PW6B95-D3(BJ)//ωB97X-D3(BJ) predicts that the product-side complex on the gas-phase ligand-exchange pathway from MoO₂Br₂ + In(CH₃)₃ to MoO₂(CH₃)Br + In(CH₃)₂Br (total electron spin 0) (remark: not checked against measurements) has an enthalpy relative to the separated reactants at 298 K of -116.3 kJ mol⁻¹.
ωB97M-V//ωB97X-D3(BJ) gives the reactant complex of the gas-phase oxidative addition Ir(C2H4)(acac) + CH3OH → IrH(C2H4)(CH3O)(acac) (singlet; acac: acetylacetonate) (remark: not checked against measurements) an enthalpy relative to the separated reactants at 298 K of -124.5 kJ mol⁻¹.
PW6B95-D3(BJ)//ωB97X-D3(BJ) gives the exit-channel complex of the gas-phase protolysis MoF₆ + CH₃C(O)OH ⟶ Mo(CH₃C(O)O)F₅ + HF (total electron spin 0) (remark: not checked against measurements) an enthalpy relative to the separated reactants at 298 K of -1.7 kJ mol⁻¹.
PBE0-D3(BJ)//ωB97X-D3(BJ) predicts that the VCl₄·CH₃CH(CH₃)OH adduct preceding gas-phase protolysis to V(CH₃CH(CH₃)O)Cl₃ and HCl (S = 1/2) (remark: not checked against measurements) has an enthalpy relative to the separated reactants at 298 K of -50.8 kJ mol⁻¹.
ωB97M-V//ωB97X-D3(BJ) gives the reactant complex (RC) of the protolysis RuCl₂(CO)₃(g) + CH₃OH(g) → Ru(CH₃O)Cl(CO)₃(g) + HCl(g) (total electron spin 0) (remark: not checked against measurements) an enthalpy relative to the separated reactants at 298 K of -127.7 kJ mol⁻¹.
r2SCAN-D4//ωB97X-D3(BJ) predicts that an intermediate of the gas-phase protolysis Pt(CH3)3Cp + HBr → Pt(CH3)2CpBr + CH4 (2S + 1 = 1, sole reacting bonds: old Pt-C, new H-C) (remark: not checked against measurements) has an enthalpy relative to the separated reactants at 298 K of 92.8 kJ mol⁻¹.